DFT-PBEsol predicts that Ru₄NiAl₅ (C2/m, No. 12) (fixed Ru₄NiSi₅ cell) has a Debye temperature derived from elastic moduli of 594.1 K.
PET-OMat-S (machine-learned potential) predicts that strontium arsenide (R3̄c, No. 167) has a Debye temperature derived from elastic moduli of 196.8 K.
SevenNet-l3i5 (machine-learned potential) predicts that TaRh (Pmma, No. 51) has a Debye temperature derived from elastic moduli of 214.1 K.
DFT-PBEsol gives CuIn₅S₄Se₄ (P4̄2m, No. 111) a Debye temperature derived from elastic moduli of 212.5 K.
DFT-HSE06 predicts that RuBi₂ (Pnnm, No. 58) has a Debye temperature derived from elastic moduli of 278.6 K.
DFT-r2SCAN predicts that ordered SrZr₀.₅Hf₀.₅O₃ (C2/m, No. 12) has a Debye temperature derived from elastic moduli of 504.8 K.
DFT-PBEsol predicts that Ru7In3 (C2/m) has a Debye temperature derived from elastic moduli of 295.9 K.
DFT-r2SCAN predicts that Ti₂CoNiGe₂ (Pmc2₁, No. 26) (fixed Ti₂CoIrGe₂ cell) has a Debye temperature derived from elastic moduli of 448.4 K.
PET-OMat-S (machine-learned potential) predicts that TiNi₅ (P6₃/mmc, No. 194) has a Debye temperature derived from elastic moduli of 434.2 K.
DFT-PBEsol predicts that MgY₂SiN₄ (I4̄2m, No. 121) has a Debye temperature derived from elastic moduli of 380.0 K.
MACE-MPA-0 (machine-learned potential) predicts that ordered Ga₀.₅Al₀.₅Sb (Cm, No. 8) has a Debye temperature derived from elastic moduli of 249.3 K.
DFT-PBEsol gives Sc4Si5Ge3 (Cm) a Debye temperature derived from elastic moduli of 530.0 K.